Simulation summary

r²SCAN gives YNiSb2 (P4/nmm) a density ρ of 7.28 g/cc, an energy relative to competing phases of 74 meV per atom, a cohesion energy of 4.21 eV per atom and a Fermi-level density of states of 0.56 per eV per atom.